Calculated properties

According to LDA, a neutral carbon interstitial (C_i) in monoclinic NiC2N2S2 (C2/m, no. 12) (periodic cell with 42 atoms) has a theoretical E_gap (HOMO-LUMO) of 0.000 eV.

According to r2SCAN, copper-site gallium (Ga_Cu) in tetragonal SrCuO2 (on 1 of 8 sublattice sites) has a unit cell dimension a of 3.929 Å, a unit-cell parameter c of 3.435 Å, an avg. dopant–NN distance (4 neighbors) of 1.916 Å and a relative variation of the volume per atom of 0.782 %.

According to PET-OMat-S (machine-learned potential), Mo2As2P (Cm) has a cell volume per atom of 17.0 Å³/atom.

According to r2SCAN+SOC, a neutral barium interstitial (Ba_i) in tetragonal BaNbAs (P4/nmm, no. 129) (periodic cell with 48 atoms) has an electronic DOS in a window of about ±0.4 eV centered on the Fermi energy of 0.469 states/eV per atom.

According to PBEsol+DMFT, the (100) facet of tetragonal CaTi2Ga4 (I4/mmm, no. 139) (3.4 Å thin film) has a maximum long-time d-shell magnetic moment in the paramagnetic phase of 0.325 μ_B, a maximum equal-time d-shell moment of 1.712 μ_B and a quasiparticle mass enhancement of 1.169.

At the HSE06 level, a neutral Mg-on-Au antisite (site 3 of 3) in Ba2MgAu4Ge3 (P-4m2) (30-atom cell, from the pure elements) (remark: doubtful: it includes the strain energy of another functional's geometry) shows a defect formation enthalpy ΔHf of 1.26 eV.

At the rVV10 level, thallium-site mercury (Hg_Tl) in monoclinic Tl2SnF2Cl4 (C2/m, no. 12) (on 1 of 8 sublattice sites) shows a theoretical largest eigenvalue gap in the neighborhood of the Fermi level of 1.235 eV and a theoretical E_gap (HOMO-LUMO) of 0.098 eV.

At the HSE06 level, the (001) facet of tetragonal Mo4AlS8 (I-4m2, no. 119) (9.7 Å thin film) shows a theoretical bandgap energy of 0.74 eV.

At the r2SCAN level, Te substituting for S in Ag2Al2SSe3 (C2) (1 in 4) shows a unit cell dimension a of 12.38 Å, a lattice parameter b of 5.994 Å, a unit-cell parameter c of 5.948 Å, an avg. dopant–NN distance (4 neighbors) of 2.665 Å and a relative variation of the volume per atom of 2.508 %.

At the SevenNet-l3i5 (machine-learned potential) level, the neutral phosphorus vacancy (V_P) (site 2 of 3) in tetragonal GaAl5P6 (P-4m2, no. 115) (48-site supercell, all Δμ = 0 relative to the elemental phases) shows a defect formation enthalpy ΔHf of 4.09 eV.

According to r2SCAN+rVV10, Si substituting for Sn in SrSnO3 (Cmcm) (1 in 6) has a theoretical largest eigenvalue gap in the neighborhood of the Fermi level of 2.804 eV and a theoretical E_gap (HOMO-LUMO) of 2.804 eV. In the lab, undoped SrSnO3 (Pnma) shows a band gap of 4.0 eV (approximate value).

At the r2SCAN level, a neutral oxygen interstitial (O_i) in rhombohedral YZnAsO (R-3m, no. 166) (32-site supercell, all Δμ = 0 relative to the elemental phases) shows a defect formation enthalpy ΔHf of -2.14 eV.

According to PBEsol, the (001) facet of orthorhombic MoAl2 (Cmcm, no. 63) (11.0 Å thin film) has an electronic DOS in a window of about ±0.2 eV centered on the Fermi energy of 0.617 states/eV per atom.

At the LDA level, the (010) facet of orthorhombic GeSi3C3Sn (Amm2, no. 38) (17.2 Å thin film) shows a workfunction of 5.06 eV.

According to r2SCAN, the neutral oxygen vacancy (V_O) (site 1 of 8) in monoclinic TiGeO4 (Cm, no. 8) (36-site supercell, all Δμ = 0 relative to the elemental phases) has a defect formation enthalpy ΔHf of 4.38 eV.

At the GAM level, oxygen-site arsenic (As_O) (3-fold site) in orthorhombic copper germanate (Pmma, no. 51) (on 1 of 18 sublattice sites) (remark: not the ground state) shows a net spin magnetic moment per cell of 1.011 μ_B and a maximum site-projected spin moment of 0.456 μ_B.

At the HSE06 level, lead-site bismuth (Bi_Pb) (site 1 of 2) in monoclinic Mg2Pb3S5 (C2/m, no. 12) (on 1 of 12 sublattice sites) (remark: doubtful) shows a theoretical largest eigenvalue gap in the neighborhood of the Fermi level of 0.733 eV, a net spin magnetic moment per cell of 0.000 μ_B and a maximum site-projected spin moment of 0.000 μ_B.

At the r2SCAN level, the (110) facet of tetragonal CaLa4Ag5 (P4/mmm, no. 123) (10.5 Å thin film) shows an electronic DOS in a window of about ±0.2 eV centered on the Fermi energy of 0.911 states/eV per atom.

According to PBEsol, a slab model of the (101) surface of TaAl6 (~8 Å slab cut parallel to {771} of the cubic parent structure, with In occupying the outermost Al sites) has an electronic DOS in a window of about ±0.2 eV centered on the Fermi energy of 0.536 states/eV per atom.

At the PBEsol level, the (100) facet of tetragonal ErTiGe (P4/nmm, no. 129) (4.0 Å thin film) shows a workfunction of 3.14 eV.

According to r2SCAN, tetragonal TiCuAl4 (I4/mmm, no. 139) has a unit cell dimension a of 6.359 Å and a unit-cell parameter c of 5.476 Å.

At the PET-OMAD-S (machine-learned potential) level, AgNbSe3 (Cmcm) shows a min. optical phonon freq. at Γ (imag. as negative) of 18.14 1/cm.

At the HSE12s level, the (11-20) facet of trigonal TiNb3C2P2 (P3m1, no. 156) (6.5 Å thin film) shows an electronic DOS in a window of about ±0.2 eV centered on the Fermi energy of 0.444 states/eV per atom.

According to r2SCAN, the (110) facet of tetragonal InAl5 (P4/mmm, no. 123) (4.2 Å thin film) has an average distance from each atom to its closest neighbor of 2.859 Å, a slab thickness between the outermost nuclei of 2.754 Å and a shortest interatomic distance d_min of 2.816 Å.

At the HSE06 level, the (100) facet of monoclinic BaCuCoF6 (C2, no. 5) (11.2 Å thin film) shows a theoretical bandgap energy of 2.09 eV.

At the vdW-DF2 level, a neutral copper interstitial (Cu_i) in tetragonal CaCu8As4 (I4/m, no. 87) (26-site supercell, all Δμ = 0 relative to the elemental phases) (remark: doubtful: it includes the strain energy of another functional's geometry) shows a defect formation enthalpy ΔHf of 1.55 eV.

According to r2SCAN, a neutral silver interstitial (Ag_i) in tetragonal SrAgIn2Sn (I4mm, no. 107) (periodic cell with 25 atoms) has a greatest distance moved by any host atom of 0.809 Å.

According to HSE06, the (100) facet of tetragonal Sr2Cu2CoO2Se2 (I4/mmm, no. 139) (3.9 Å thin film) has a net magnetization of 0.31 μ_B/atom.

At the r2SCAN level, the (010) facet of monoclinic Sr3In4Al2 (C2/m, no. 12) (9.7 Å thin film) shows a theoretical bandgap energy of 0.00 eV.

At the SG4 level, orthorhombic Pd4AgAu3Zn2 (Amm2, no. 38) shows an electronic DOS in a window of about ±0.4 eV centered on the Fermi energy of 0.285 states/eV per atom and an excess enthalpy over a mechanical mixture of I4/mmm Pd2Au2Zn and I4/mmm Pd2Ag2Zn of -10.38 meV atom⁻¹.

According to PBEsol, orthorhombic Ba2PdS (Imma, no. 74) has an enthalpy of formation of -1.20 eV per atom.

At the PET-OMat-S (machine-learned potential) level, a neutral Co vacancy in RhCoP (P4/nmm) (24-atom cell, from the pure elements) shows a defect formation enthalpy ΔHf of 0.84 eV.